At the rev-vdW-DF2 level, solid Li2(C11H25N2Si)2 (C11H25N2Si has SMILES CC(C)[N-][Si](C)(C)CN1CCCCC1) (molecular solid, C2/c, 2 f.u. per primitive cell) shows a mean bridged Li···Li interatomic distance of 2.353 Å, a mean distance between bonded lithium and nitrogen atoms of 2.052 Å, a smallest intermolecular H–H separation of 2.21 Å, an intermolecular d_min(C···H) of 2.96 Å and a smallest intermolecular C–C separation of 3.59 Å.